1. In$_2$B$_2$O$_4$SeS [Cm, no. 8]: HSE06 calculated smallest direct gap 2.328 eV
2. Al2BP2As [I-4m2], -1.6% biaxial strain in the (001) plane: r2SCAN calculated smallest direct gap 1.115 eV
3. BaAs [P$\bar{6}$2m, no. 189]: r2SCAN calculated smallest direct gap 0.712 eV
4. CaAl$_2$Ge$_2$O$_8$ [P$\bar{3}$, no. 147], at the lattice parameters of SrAl$_2$Ge$_2$O$_8$: mTASK calculated smallest direct gap 6.455 eV
5. B$_3$N$_2$P [P3m1, no. 156]: HSE06 calculated smallest direct gap 2.754 eV
6. rhombohedral KIO$_3$ [R3m, no. 160]: DD-RSH-CAM calculated smallest direct gap 5.288 eV [measured: KIO3 (P1): optical gap = 4.02 eV (single crystal, 298 K, optical absorption edge)]
7. BaB2ZrS3O3 [P1]: HSE06 calculated smallest direct gap 3.510 eV, Hill-averaged shear modulus G$_H$ 27.63 GPa, Hill-averaged Young's modulus 70.49 GPa, polycrystalline Poisson's ratio ν (Hill average) 0.276, longitudinal sound velocity v$_l$ (polycrystalline) 4.940 km s⁻¹, aggregate shear-wave velocity V$_S$ 2.750 km s⁻¹
8. ZrSi$_2$C$_3$ [Imm2, no. 44], at the lattice parameters of TiSi$_2$C$_3$: r2SCAN calculated smallest direct gap 0.509 eV
9. Li$_2$ClI [I$\bar{4}$2d, no. 122], -3% biaxial strain parallel to (001): HSE06 calculated smallest direct gap 5.619 eV
10. Cs$_2$NaGaCl$_6$ [Fm$\bar{3}$m, no. 225]: rVV10 calculated smallest direct gap 2.446 eV
11. In$_5$AlP$_4$As$_2$ [P3m1, no. 156], +2.4% biaxial strain parallel to (0001): GW (G0W0 from HSE06) calculated smallest direct gap 1.287 eV
12. In$_3$GaSeS$_3$ [Pm, no. 6], under biaxial strain of -3% in the (001) plane, other dimensions fixed: LAK calculated smallest direct gap 2.440 eV
13. SOCl$_2$ [P2$_1$/m, no. 11], at a pressure of 1 GPa: TASK calculated smallest direct gap 4.314 eV
14. Hg$_3$ZnSeTe$_3$ [Cm, no. 8]: HSE06 calculated smallest direct gap 0.208 eV
15. Ca$_4$PbO$_5$ [I4/m, no. 87]: HSE06 (remark: doubtful: the cell's symmetry or starting geometry may have kept it from a lower structure) calculated smallest direct gap 3.498 eV
16. Mg$_2$HgZn$_5$Se$_8$ [P3m1, no. 156]: vdW-DF-cx calculated smallest direct gap 0.694 eV